Calculated properties

formula  functional  remark  result
Fddd TiSi2(010) on P41212 SiO2(101)  r2SCAN+rVV10  -  shortest distance across 1.78 Å; interface dipole -1.76 eV
crystalline Os3V on amorphous ZrO2 with 7 O/nm² between them  r²SCAN  a learned potential made the glass  work function of the parted electrode 5.837 eV; unrelaxed work of separation 1.741 J/m²
Cu(111) on LaGaO3(100) (orthorhombic perovskite structure)  r2SCAN+rVV10  this method failed a lab check: a work of adhesion's change between two substrates  work of separation 1.16 J/m²; work of adhesion (at most twice the metal's surface energy) 1.16 J/m²; contact angle 112 degrees
P63/mmc TaS2(0001) on F-43m SiGe(110)  r2SCAN+rVV10  this method failed a lab check: work of separation  work of separation 0.82 J/m²
amorphous P0.5Sc0.5O1.71N0.19 on 4H-SiC  r²SCAN  a learned potential made the glass  insulator density 2.797 g/cm³; insulator's optical permittivity 2.965
film of Bi on InGaP₂(110)  r2SCAN with HSE06 band edges  this method failed a lab check: a barrier's change between two contacts on one III–V crystal; this method failed a lab check: a barrier's change between two nitrides or other such compounds on Si or Ge  electron barrier 0.87 eV; hole barrier 0.86 eV
TiSi₂(021) [Cmcm] on top of orthorhombic RbO(011)  r2SCAN+rVV10 with HSE06 band edges  this method failed a lab check: a barrier's change between two metals on one substrate  electron barrier 2.66 eV; hole barrier 0.83 eV
SiO₂(100) [P4₁2₁2]/hexagonal Ru(101̄1) stack  r2SCAN+rVV10  an idealized interface; this method failed its lab check  inverse interface capacitance with relaxed ions -1.8 m²/F; added equivalent oxide thickness with relaxed ions -0.6 Å
zinc-blende ZnTe(110)/cubic ZrO₂(110) stack  r2SCAN+rVV10  -  work of separation 0.75 J/m²; shortest distance across 1.86 Å; interface dipole 1.42 eV
CdSeTe (Te fraction 0.6875)/CdTe heterojunction, strained to CdTe (001)  HSE06 + spin-orbit coupling  -  electron barrier from the first layer into the second 0.284 eV; hole barrier from the first layer into the second -0.076 eV; calculated first layer's gap 1.059 eV; calculated second layer's gap 1.266 eV
rhombohedral LaAlO₃(101̄4) (distorted by relaxation)/fluorite-type NiSi₂(110) stack  r2SCAN+rVV10  this method missed its lab check  electronic permittivity of the film along the normal 4.44
4H-SiC covered by amorphous Y₀.₉Mg₀.₁O₁.₄₅  dielectric-dependent PBE0  a learned potential made the glass  calculated insulator gap 5.525 eV
film of ZrIr₂ on AlGaN₂(0001̄)  r2SCAN with HSE06 band edges  this method failed its lab check  electron barrier 1.80 eV; hole barrier 2.39 eV
Ba0.5Ca0.5Zr0.75Hf0.25O3/KNbO3 on KTaO3(001)  a dielectric-dependent hybrid + spin-orbit coupling  this method failed a lab check: barrier for electrons  electron barrier from the first layer into the second -2.310 eV
δ-NbN(100) on top of tetragonal K₂MgH₄(001)  r2SCAN+rVV10 with HSE06 band edges  this method failed a lab check: a barrier's change between two metals on one substrate  electron barrier 1.13 eV; hole barrier 3.47 eV
Al0.9375Ga0.0625Sb/In0.1875Ga0.8125Sb on GaSb(001)  HSE06 + spin-orbit coupling  -  electron barrier from the first layer into the second -0.518 eV; hole barrier from the first layer into the second -0.481 eV; calculated first layer's gap 1.423 eV; calculated second layer's gap 0.425 eV